CoNaC (Cmce, No. 64) was studied in DFT-r2SCAN, where its degree of spin polarisation of a current flowing in the best direction equals 13 %, its maximum altermagnetic spin splitting equals 0.37 eV, its mean altermagnetic band splitting equals 0.046 eV and its energy of the lowest non-altermagnetic order relative to the lowest altermagnetic order equals 0.0 meV per magnetic atom.

Within DFT-r2SCAN, Ca3IrO6 (R-3) (remark: not an altermagnet) is found to have a degree of spin polarisation of a current flowing in the best direction of 0.00 %, a maximum altermagnetic spin splitting of 0.00 eV and a mean altermagnetic band splitting of 0.000 eV.

Within r2SCAN+U, TiCrO₃ (R3c, No. 161) (remark: not an altermagnet) is found to have a degree of spin polarisation of a current flowing in the best direction of 0.00 %, a maximum altermagnetic spin splitting of 0.00 eV and a mean altermagnetic band splitting of 0.000 eV.

RuTiO₄ (P4̄2₁m, No. 113) was studied in r2SCAN+U (remark: not an altermagnet), where its degree of spin polarisation of a current flowing in the best direction equals 0.00 %, its maximum altermagnetic spin splitting equals 0.00 eV and its mean altermagnetic band splitting equals 0.000 eV.

Cr₃CuS₅ (Pna2₁, No. 33) was studied in DFT-r2SCAN, where its degree of spin polarisation of a current flowing in the best direction equals 0.00 %, its maximum altermagnetic spin splitting equals 0.00 eV, its mean altermagnetic band splitting equals 0.000 eV and its energy of the lowest non-altermagnetic order relative to the lowest altermagnetic order equals 0.0 meV per magnetic atom.

Within r2SCAN+U, MnNaO₂ (P2₁/c, No. 14) is found to have a degree of spin polarisation of a current flowing in the best direction of 0.00 %, a maximum altermagnetic spin splitting of 0.00 eV, a mean altermagnetic band splitting of 0.000 eV and an energy of the lowest non-altermagnetic order relative to the lowest altermagnetic order of -0.2 meV per magnetic atom.

Within DFT-r2SCAN, Ru2O5 (C2/c) is found to have a degree of spin polarisation of a current flowing in the best direction of 32 %, a maximum altermagnetic spin splitting of 0.39 eV, a mean altermagnetic band splitting of 0.088 eV and an energy of the lowest non-altermagnetic order relative to the lowest altermagnetic order of 1.4 meV per magnetic atom.

Within r2SCAN+U, Cu2SiO4 (I-42m) (remark: not an altermagnet) is found to have a degree of spin polarisation of a current flowing in the best direction of 0.00 %, a maximum altermagnetic spin splitting of 0.00 eV and a mean altermagnetic band splitting of 0.000 eV.

Within r2SCAN+U, MoCuO₃ (C2/c, No. 15) (remark: not an altermagnet) is found to have a degree of spin polarisation of a current flowing in the best direction of 0.00 %, a maximum altermagnetic spin splitting of 0.00 eV and a mean altermagnetic band splitting of 0.000 eV.

Within r2SCAN+U, V₄PdO₉ (P4/n, No. 85) (remark: not an altermagnet) is found to have a degree of spin polarisation of a current flowing in the best direction of 0.00 %, a maximum altermagnetic spin splitting of 0.00 eV and a mean altermagnetic band splitting of 0.000 eV.

Within r2SCAN+U, VZr₁₁O₂₄ (P1, No. 1) (remark: not an altermagnet) is found to have a degree of spin polarisation of a current flowing in the best direction of 0.00 %, a maximum altermagnetic spin splitting of 0.00 eV and a mean altermagnetic band splitting of 0.000 eV.

Mo₃Cr₂N₆ (Cm, No. 8) was studied in DFT-r2SCAN (remark: not an altermagnet, but too close in energy to one to be ranked), where its degree of spin polarisation of a current flowing in the best direction equals 0.00 %, its maximum altermagnetic spin splitting equals 0.00 eV and its mean altermagnetic band splitting equals 0.000 eV.

YAg2O4 (C2/c) was studied in DFT-r2SCAN (remark: not an altermagnet), where its degree of spin polarisation of a current flowing in the best direction equals 0.00 %, its maximum altermagnetic spin splitting equals 0.00 eV and its mean altermagnetic band splitting equals 0.000 eV.

CuMoO4 (I41md) was studied in r2SCAN+U (remark: not an altermagnet), where its degree of spin polarisation of a current flowing in the best direction equals 0.00 %, its maximum altermagnetic spin splitting equals 0.00 eV and its mean altermagnetic band splitting equals 0.000 eV.

Within DFT-r2SCAN, CaMnO₅As (C2/c, No. 15) (remark: not an altermagnet) is found to have a degree of spin polarisation of a current flowing in the best direction of 0.00 %, a maximum altermagnetic spin splitting of 0.00 eV and a mean altermagnetic band splitting of 0.000 eV.

Within r2SCAN+U, TiLuO₃ (Cc, No. 9) (remark: not an altermagnet) is found to have a degree of spin polarisation of a current flowing in the best direction of 0.00 %, a maximum altermagnetic spin splitting of 0.00 eV and a mean altermagnetic band splitting of 0.000 eV.